Simulation summary

rev-vdW-DF2 predicts that the band of the Si-O stretch of O bonded to Si and Sn (mixed with the Sn-O stretch of O bonded to Si and Sn; one mode per cell) at the reacting site after the step Sn-O-H* + HfCl4 → Sn-O-HfCl3* + HCl (earlier: SnCl4 binds at O-H and loses Cl as HCl, then H2O replaces the grafted group's Cl with OH, releasing HCl (three times)) on (101)-oriented alpha-cristobalite SiO2 with 4.9 Q3 Si-OH surface sites per nm² (simulation cell of 1.6 nm²) (remark: the product may have lower forms) has a d_avg of the bonds involved in the stretching mode of 1.629 Å.
r2SCAN+rVV10 gives the band of the Si-H stretch of SiH bonded to three Si (one mode per cell) at the reacting site after the step N-H* + Hf(NEtMe)4 → N-Hf(NEtMe)3* + HNEtMe on Si(100)-(2×1) with 0.5 ML NH2 and 0.5 ML H (one of each on every dimer, NH2 all on one side of the row) (simulation cell of 1.2 nm²) (remark: the product may have lower forms) a d_avg of the bonds involved in the stretching mode of 1.490 Å and a bond-projected interatomic force constant in Cartesian coordinates of 16.2 eV/Å².
rev-vdW-DF2 predicts that the band of the symmetric C-H stretch of CH3 bonded to N (2 modes per cell) at the reacting site after the step Si-H* + Hf(NEtMe)4 → Si-Hf(NEtMe)3* + HNEtMe on Si0.5Ge0.5(100)-(2×1), with one H on each dimer atom (1.2 nm² cell) (remark: one random arrangement of the alloy; the product may have lower forms) has a d_avg of the bonds involved in the stretching mode of 1.111 Å.
PBEsol gives the band of the C-C stretch of CH3 bonded to C (mixed with the C-C stretch of C bonded to three C and Ru; the lower in wavenumber of 2 such; one mode per cell) at the reacting site after the step Ru(dmbd)(CO)3 → Ru(dmbd)(CO)2* + CO (dmbd = 2,3-dimethylbutadiene) on β-Si3N4(0001) with 6.0 NH2 and 6.0 NH per nm² (1.5 nm² cell) (remark: the product may have lower forms) a d_avg of the bonds involved in the stretching mode of 1.496 Å.
PBEsol gives the band of the symmetric C-H stretch of CH3 bonded to Si (3 modes per cell) at the reacting site before the step SiMe3* → SiMe2* + Me* (earlier: SiMe3(NMe2) dissociates at its bond to NMe2) on Al(111) (clean) (simulation cell of 1.1 nm²) a d_avg of the bonds involved in the stretching mode of 1.106 Å.
PBEsol gives the band of the C-H stretch of CH bonded to two C and Mo (the lower in wavenumber of 2 such; one mode per cell) at the reacting site after the step aniline → NHPh* + H* (aniline dissociates at a bond to H) on bare Mo(110) (1.1 nm² cell) (remark: the product may have lower forms) a d_avg of the bonds involved in the stretching mode of 1.109 Å.
r2SCAN+rVV10 gives the band of the antisymmetric Mo-O stretch of O bonded to Mo (one mode per cell) at the reacting site before the step O-H* + O-MoO2Cl* → (O)2MoO2* + HCl (earlier: MoO2Cl2 binds at O-H and loses Cl as HCl) on a-InGaZnO4 terminated by OH at an areal density of 6.9 nm⁻² (simulation cell of 1.2 nm²) (remark: one small patch, and a learned potential made the glass) a d_avg of the bonds involved in the stretching mode of 1.708 Å and a bond-projected interatomic force constant in Cartesian coordinates of 43.3 eV/Å².
PBEsol predicts that the band of the antisymmetric Mo-O stretch of O bonded to Hf and Mo (mixed with the bend of OH bonded to two Hf; the lower in wavenumber of 2 such; one mode per cell) at the reacting site after the step O-H* + O-MoO2Cl* → (O)2MoO2* + HCl (earlier: MoO2Cl2 binds at O-H and loses Cl as HCl) on HfO2(-111) (monoclinic, hydroxylated, terminal OH 2.3/nm², bridging OH 2.3/nm²) (simulation cell of 1.3 nm²) (remark: other bonds also changed, which the equation doesn't show; the product may have lower forms) has a d_avg of the bonds involved in the stretching mode of 1.822 Å.